bare Ir(111) surface, Cl atom (in Cl3Si; bonded to Si; one of 2 alike) of reacted SiCl4 (split into Cl3Si (on Ir) and Cl (on Ir)), at a coverage of 0.98/nm² / PBEsol ΔSCF on r2SCAN+rVV10 geometries (remark: its lab check passed, but had no case like this; other products may be lower) / chlorine 2p3/2 electron binding energy below the Fermi level after calibration against a single experimental peak 198.86 eV
bare Ru(0001) surface, Cl atom (in ClSi; bonded to Si) of reacted SiCl2 (split into ClSi (on Ru) and Cl (on Ru)), at a coverage of 0.99/nm² / r2SCAN ΔSCF on r2SCAN+rVV10 geometries (remark: its lab check passed, but had no case like this; other products may be lower) / chlorine 2p3/2 electron binding energy below the Fermi level after calibration against a single experimental peak 198.85 eV
amorphous Al2O3 with 7.2 F per nm², Cl atom (in BCl2; bonded to B; Cl-B 1.75 Å) of reacted BCl3 (split into BCl2 (on O) and Cl (on Al)), coverage 0.90 per nm² / HSE06 ΔSCF on r2SCAN+rVV10 geometries (remark: its lab check passed, but had no case like this; one small patch, and a learned potential made the glass; the surface is metastable, as it has a lower form; other products may be lower) / binding energy Eb of the chlorine 2p3/2 level with respect to the vacuum level of the surface without adsorbates (calibrated to one measured line) 205.96 eV
bare TiN(100), Cl atom (bonded to Mo, and to Ti of the surface; one of 2 alike) of intact adsorbed MoO2Cl2, coverage 0.86 per nm² / RPBE ΔSCF on r2SCAN+rVV10 geometries (remark: its lab check passed, but had no case like this) / chlorine 2p3/2 electron binding energy below the Fermi level after calibration against a single experimental peak 198.93 eV
clean C54-TiSi₂(001), Cl atom (in AlCl3; bonded to Al, and to Ti of the surface; one of 3 alike) of reacted AlCl3 (inserted into a surface bond), at a coverage of 0.64/nm² / r2SCAN ΔSCF on r2SCAN+rVV10 geometries (remark: its lab check passed, but had no case like this; the thin slab distorts; the surface is metastable, as it has a lower form; other products may be lower) / chlorine 2p3/2 electron binding energy below the Fermi level after calibration against a single experimental peak 199.34 eV
pristine RuAl(110), Cl atom (bonded to Si, and to Ru of the surface; one of 2 alike) of intact adsorbed SiMe2Cl2, at a coverage of 1.00/nm² / r2SCAN ΔSCF on r2SCAN+rVV10 geometries (remark: its lab check passed, but had no case like this; at best metastable, as a reacted form is lower) / chlorine 2p3/2 electron binding energy below the Fermi level after calibration against a single experimental peak 200.45 eV
pristine AlN(101̄0), Cl atom (bonded to Mo, and to Al of the surface) of intact adsorbed MoO2Cl2, at a coverage of 1.08/nm² / r2SCAN ΔSCF on r2SCAN+rVV10 geometries (remark: its lab check passed, but had no case like this; partly dissociated, with a bond stretched by over 18%; at best metastable, as a reacted form is lower) / binding energy Eb of the chlorine 2p3/2 level with respect to the vacuum level of the surface without adsorbates (calibrated to one measured line) 204.20 eV
hydroxylated m-HfO₂(1̄11) with terminal and bridging OH coverages of 2.3 and 2.3 nm⁻², Cl atom (in Cl2Hf; bonded to Hf) of the adsorbed product of the step O-H* + O-HfCl3* → (O)2HfCl2* + HCl (earlier: HfCl4 binds at O-H and loses Cl as HCl), at a coverage of 0.76/nm² / r2SCAN ΔSCF on r2SCAN+rVV10 geometries (remark: its lab check passed, but had no case like this; the product may have lower forms) / binding energy Eb of the chlorine 2p3/2 level with respect to the vacuum level of the surface without adsorbates (calibrated to one measured line) 204.25 eV
bare Cu(111) surface, Cl atom (in C3H7Cl2Si; bonded to Si, and to Cu of the surface) of reacted Si(nPr)Cl3 (split into C3H7Cl2Si (on Cu) and Cl (on Cu)), at a coverage of 1.14/nm² / r2SCAN ΔSCF on r2SCAN+rVV10 geometries (remark: its lab check passed, but had no case like this; other products may be lower) / chlorine 2p3/2 electron binding energy below the Fermi level after calibration against a single experimental peak 198.99 eV
bare Pt(111), Cl atom (bonded to 3 Pt of the surface) of the adsorbed product of the step MoO2Cl2 → MoO2Cl* + Cl*, coverage 0.94 per nm² / r2SCAN ΔSCF on r2SCAN+rVV10 geometries (remark: its lab check passed, but had no case like this; the program warned about the relaxation's electronic state; the product may have lower forms) / chlorine 2p3/2 electron binding energy below the Fermi level after calibration against a single experimental peak 198.39 eV
4H-SiC(0001), with one OH on each top Si atom, Cl atom (in ClMoO2; bonded to Mo) of the adsorbed product of the step O-H* + MoO2Cl2 → O-MoO2Cl* + HCl, coverage 1.02 per nm² / HSE06 ΔSCF on r2SCAN+rVV10 geometries (remark: its lab check passed, but had no case like this; an idealized termination; the product may have lower forms) / binding energy Eb of the chlorine 2p3/2 level with respect to the vacuum level of the surface without adsorbates (calibrated to one measured line) 203.39 eV
gaseous trichlorosilane (SiHCl3), Cl atom (bonded to Si; one of 3 alike), isolated, in vacuum / RPBE ΔSCF on r2SCAN+rVV10 geometries / Cl 2p3/2 core-electron binding energy (CEBE) relative to vacuum after calibration to a single measured line 206.51 eV / Cl 2p3/2 core-electron binding energy shift (ΔCEBE) relative to Cl bound to H in an isolated HCl molecule -0.88 eV